With PBEsol, we obtain for Ag2InSn (space group No. 156) (under biaxial strain of +0.8% in the (0001) plane) (remark: doubtful) a density of states within about 0.2 eV of the Fermi level of 0.369 states/eV per atom and an energy relative to the unstrained cell of 0.998 meV/atom.
With revPBE, we obtain for a sheet of NbSe2 (+2.4% uniaxial strain in its plane, at right angles to a shortest lattice vector, other dimensions held) a density of states within about 0.2 eV of the Fermi level of 0.953 states/eV per atom, an energy relative to the unstrained cell of 5.084 meV/atom and a uniaxial stress, positive in tension of 1.955 N/m.
Calculations on AuAgGa2 (space group No. 225) with MS2 yield a density of states within about 0.2 eV of the Fermi level of 0.365 states/eV per atom and a mean Fermi velocity of 11.60 10⁵ m/s.
With PBE, we obtain for GdHgAl (space group P63/mmc) (remark: doubtful) a density of states within about 0.2 eV of the Fermi level of 0.622 states/eV per atom and a spin polarisation near the Fermi level of -18.74 %.